First-principles data

* tetragonal Fe-Mn compound Fe₅Mn₃ in I4/mmm: GGA-PBEsol elastic constant C13 215.1 GPa, elastic constant C33 316.6 GPa, elastic constant C44 170.7 GPa, largest spin moment on one atom 2.124 μB, Poisson's ratio (Hill average) 0.314, longitudinal speed of sound in a polycrystal 6.714 km/s
* Sr2InBiO2Te3 in Cm: HSE06 density 5.966 g/cm³, mean distance to the nearest neighbour 2.451 Å, lattice constant a 14.24 Å, lattice constant b 4.194 Å, lattice constant c 10.25 Å, β of the conventional cell 123.8 °